| Crystal | Symmetry | Method | Result |
|---|---|---|---|
| Ti4Ru3Cu | Fmmm | r2SCAN meta-GGA | ΔE_f -0.63 eV/atom |
| tetragonal Ca2ScPd4Ge3 | P-4m2, no. 115 | SCAN | density of electronic states g(E) within roughly 0.2 eV on either side of the Fermi level 0.482 states/eV per atom |